Calculated properties

When CdZnO2 (space group P3m1) (+1.5% biaxial strain in the (0001) plane) is calculated with DFT (PBE), the a-axis lattice constant is 3.482 Å, the lattice parameter c is 5.597 Å, the density is 5.929 g/cm^3, the average nearest-neighbor distance is 2.052 Å, the minimum first-shell coordination distance d_min of Zn is 1.973 Å and the d_max from Zn to its first coordination shell is 2.083 Å. We ran rVV10 on FeC2N2S2 (space group P-1, triclinic) and found that its a-axis lattice constant is 3.664 Å, its lattice constant b is 5.434 Å, its lattice parameter c is 5.853 Å, its density is 2.612 g/cm^3, its average nearest-neighbor distance is 1.417 Å and its minimum first-shell coordination distance d_min of C is 1.176 Å.